Crystal	Space group	System	Functional	Remark	Result
Sr2Mg3AsP7	Cm	-	DFT-LDA	doubtful: it includes the strain energy of another functional's geometry	ΔH_mix relative to Sr5AsP7 (Cm) and Mg5AsP7 (Cm) 10.25 meV per atom
CoPS	No. 31	uniaxial [100] strain of -1%	revTPSS	-	strain energy E_s 0.965 meV per atom; uniaxial stress (tension positive) -2.292 GPa
Rb2CaThO4	No. 10	-	r2SCAN meta-GGA	-	static relative permittivity 13.2
tetragonal LaVO4	-	-	HSE06 hybrid DFT	-	wavenumber of the lowest-lying optical phonon at the Brillouin zone centre (negative if imaginary) 97.44 1/cm
β-MoSi2	-	-	PBEsol0	-	calculated VBM–CBM gap 1.21 eV
AgCuBr6	No. 148	-	HSE06 hybrid DFT	-	volume 27.9 Å³ per atom
Zn2Cd2SeS3	P1	-	DFT (PBEsol)	-	bulk modulus B 62 GPa
BaSrBiSbO6	No. 8	-	HSE06 hybrid DFT	-	calculated direct band gap 3.936 eV
MgIr3	Imm2	-	DFT (PBEsol)	-	volume 14.2 Å³ per atom
MgHg3S2Te2	Pm	-	r2SCAN meta-GGA	-	wavenumber of the lowest-lying optical phonon at the Brillouin zone centre (negative if imaginary) 12.44 1/cm
CsMgSbCl6	No. 149	-	PET-OMat-S (machine-learned potential)	-	Voigt–Reuss–Hill shear modulus 5.40 GPa; E_Hill 14.36 GPa; C11 27.11 GPa; C12 14.96 GPa; C13 8.99 GPa; C33 14.95 GPa
Mg2SiGeSb4	No. 82	-	DFT (PBEsol)	-	formation energy from the elements -0.03 eV per atom